{"compound": "RhMgCa2O6", "space_group": "R-3", "system": "-3.6% biaxial strain in the (0001) plane, other dimensions held", "method": "r²SCAN", "remark": "not the ground state", "⟨d_NN⟩ [Å]": 1.968, "smallest first-neighbour distance of calcium [Å]": 2.266, "maximum first-shell Ca–neighbour separation r_max [Å]": 2.266}
{"compound": "Sc2MgGe2", "space_group": "P4/mbm", "system": "+2.25% shear strain between [001] and [110]", "method": "r²SCAN", "⟨d_NN⟩ [Å]": 2.648, "smallest first-neighbour distance of magnesium [Å]": 2.752, "maximum first-shell Mg–neighbour separation r_max [Å]": 2.752}
{"compound": "Cu2BaSi", "space_group": "Pmmn", "system": "on the lattice of BaNi2Si", "method": "r²SCAN", "⟨d_NN⟩ [Å]": 2.576, "average distance from the Cu site to its 6 nearest neighbors [Å]": 2.417}
{"compound": "Ag3Pt6Ru", "space_group": "P3m1", "system": "on the lattice of RuCo6Ag3", "method": "r²SCAN", "⟨d_NN⟩ [Å]": 2.621, "average distance from the Pt site to its 12 nearest neighbors [Å]": 2.653}
{"compound": "MnFe2Si", "space_group": "Fm-3m", "system": "+3% biaxial strain in the (001) plane, other dimensions held", "method": "PBEsol", "⟨d_NN⟩ [Å]": 2.448, "smallest first-neighbour distance of manganese [Å]": 2.448, "maximum first-shell Mn–neighbour separation r_max [Å]": 2.448}
{"compound": "SrPbAsBr", "space_group": "R3m", "system": "on the lattice of PbSrPBr", "method": "r2SCAN+rVV10", "⟨d_NN⟩ [Å]": 2.967, "average distance from the As site to its 6 nearest neighbors [Å]": 2.965}
{"compound": "In5As3S3", "space_group": "Pmm2", "system": "+3.6% biaxial strain in the (010) plane, other dimensions held", "method": "HSE06", "⟨d_NN⟩ [Å]": 2.541, "smallest first-neighbour distance of sulfur [Å]": 2.401, "maximum first-shell S–neighbour separation r_max [Å]": 2.599}
{"compound": "Sr3TiAl2O9", "space_group": "P-3m1", "system": "+3% uniaxial strain along [0001], other dimensions held", "method": "r²SCAN", "⟨d_NN⟩ [Å]": 2.083, "smallest first-neighbour distance of strontium [Å]": 2.711, "maximum first-shell Sr–neighbour separation r_max [Å]": 2.794}
{"compound": "AuEu", "space_group": "Cmcm", "system": "+1.6% biaxial strain in the (001) plane, other dimensions held", "method": "PBEsol", "⟨d_NN⟩ [Å]": 3.037, "smallest first-neighbour distance of gold [Å]": 2.931, "maximum first-shell Au–neighbour separation r_max [Å]": 3.208}
{"compound": "CdBa3O4", "space_group": "Cmmm", "method": "HSE06", "remark": "doubtful: two programs disagree under PBEsol", "⟨d_NN⟩ [Å]": 2.433, "lattice parameter a [Å]": 7.742}
{"compound": "ZnCu2Si2", "space_group": "C2/m", "system": "+2% biaxial strain in the (001) plane, other dimensions held", "method": "r²SCAN", "⟨d_NN⟩ [Å]": 2.428, "smallest first-neighbour distance of copper [Å]": 2.400, "maximum first-shell Cu–neighbour separation r_max [Å]": 2.714}
{"compound": "UPt4B", "space_group": "P6/mmm", "system": "+1.5% biaxial strain in the (11-20) plane, other dimensions held", "method": "PBEsol", "⟨d_NN⟩ [Å]": 2.453, "smallest first-neighbour distance of platinum [Å]": 2.206, "maximum first-shell Pt–neighbour separation r_max [Å]": 3.144}
{"compound": "Cd2LuYP2O2", "space_group": "P2/m", "system": "on the lattice of YLuZn2P2O2", "method": "r²SCAN", "⟨d_NN⟩ [Å]": 2.306, "average distance from the Cd site to its 7 nearest neighbors [Å]": 2.669}
{"compound": "PtSnS2Te2", "space_group": "P2/m", "system": "on the lattice of TiPtS2Te2", "method": "r2SCAN+D3(BJ)", "⟨d_NN⟩ [Å]": 2.499, "average distance from the Sn site to its 4 nearest neighbors [Å]": 2.542}
{"compound": "Ni4In2SnSb", "space_group": "Pm", "system": "on the lattice of Cu4In2SnSb", "method": "r²SCAN", "⟨d_NN⟩ [Å]": 2.587, "average distance from the Ni site to its 9 nearest neighbors [Å]": 2.749}
{"compound": "ZnAsP", "space_group": "P3m1", "system": "on the lattice of ZnSbP", "method": "r²SCAN", "⟨d_NN⟩ [Å]": 2.610, "average distance from the As site to its 6 nearest neighbors [Å]": 2.737}
{"compound": "alpha-tungsten trioxide", "space_group": "P4/nmm", "system": "+6.75% shear strain between [100] and [001]", "method": "HSE06", "⟨d_NN⟩ [Å]": 1.815, "smallest first-neighbour distance of tungsten [Å]": 1.738, "maximum first-shell W–neighbour separation r_max [Å]": 1.894}
{"compound": "Pd3HfTe2Se6", "space_group": "P1", "system": "on the lattice of PtPd3Te2Se6", "method": "r²SCAN", "⟨d_NN⟩ [Å]": 2.554, "average distance from the Hf site to its 6 nearest neighbors [Å]": 2.698}
{"compound": "Nb2Mo5W5", "space_group": "P2/c", "system": "+1% biaxial strain in the (001) plane, other dimensions held", "method": "r²SCAN", "⟨d_NN⟩ [Å]": 2.750, "smallest first-neighbour distance of molybdenum [Å]": 2.722, "maximum first-shell Mo–neighbour separation r_max [Å]": 2.790}
{"compound": "SnBa2GeO6", "space_group": "P4/mmm", "system": "+2.4% biaxial strain in the (001) plane, other dimensions held", "method": "PBEsol", "⟨d_NN⟩ [Å]": 2.161, "smallest first-neighbour distance of barium [Å]": 2.813, "maximum first-shell Ba–neighbour separation r_max [Å]": 2.945}
{"compound": "CsHI2", "space_group": "I4/mcm", "system": "-1.5% uniaxial strain along [100], other dimensions held", "method": "HSE06", "⟨d_NN⟩ [Å]": 2.428, "smallest first-neighbour distance of iodine [Å]": 1.907, "maximum first-shell I–neighbour separation r_max [Å]": 1.907}
{"compound": "Rh2Ta", "space_group": "Immm", "system": "on the lattice of TaPt2", "method": "r²SCAN", "⟨d_NN⟩ [Å]": 2.802, "average distance from the Rh site to its 12 nearest neighbors [Å]": 2.821}
{"compound": "Mo3V2Ta", "space_group": "I4/mmm", "system": "on the lattice of TaNb2Mo3", "method": "r²SCAN", "⟨d_NN⟩ [Å]": 2.776, "average distance from the V site to its 8 nearest neighbors [Å]": 2.780}
{"compound": "In5Ga2AlN8", "space_group": "P3m1", "system": "+3.38% shear strain between [1-100] and [11-20]", "method": "HSE06", "⟨d_NN⟩ [Å]": 2.016, "smallest first-neighbour distance of gallium [Å]": 1.925, "maximum first-shell Ga–neighbour separation r_max [Å]": 2.061}
{"compound": "LuS2", "space_group": "P2_1/c", "system": "on the lattice of GdS2", "method": "PBEsol", "⟨d_NN⟩ [Å]": 2.551, "average distance from the Lu site to its 9 nearest neighbors [Å]": 2.873}
{"compound": "Ni3CoFe3Mn", "space_group": "Imm2", "system": "on the lattice of MnFe3PtNi3", "method": "PBEsol", "⟨d_NN⟩ [Å]": 2.517, "average distance from the Co site to its 12 nearest neighbors [Å]": 2.532}
{"compound": "Sn2PbS3", "space_group": "P-3m1", "system": "on the lattice of PbSn2Se3", "method": "r²SCAN", "⟨d_NN⟩ [Å]": 3.027, "average distance from the S site to its 6 nearest neighbors [Å]": 3.038}
{"compound": "AlGa7N4P4", "space_group": "P3m1", "system": "+2.25% shear strain between [0001] and [11-20]", "method": "r²SCAN", "⟨d_NN⟩ [Å]": 2.083}
{"compound": "Pt2Ta2GeSi", "space_group": "Pmc2_1", "system": "on the lattice of Ta2Ni2GeSi", "method": "r²SCAN", "⟨d_NN⟩ [Å]": 2.377, "average distance from the Pt site to its 4 nearest neighbors [Å]": 2.366}
{"compound": "MoTi2Si2", "space_group": "P4/mbm", "system": "on the lattice of V2MoSi2", "method": "r²SCAN", "⟨d_NN⟩ [Å]": 2.407, "average distance from the Ti site to its 6 nearest neighbors [Å]": 2.503}
{"compound": "ordered VS0.5Se1.5", "space_group": "Pmm2", "system": "on the lattice of Mo2SSe3", "method": "rVV10", "⟨d_NN⟩ [Å]": 2.474, "average distance from the V site to its 6 nearest neighbors [Å]": 2.489}
{"compound": "ZnRh2Hf2", "space_group": "Immm", "system": "on the lattice of Hf2Co2Zn", "method": "r²SCAN", "⟨d_NN⟩ [Å]": 2.486, "average distance from the Rh site to its 10 nearest neighbors [Å]": 2.624}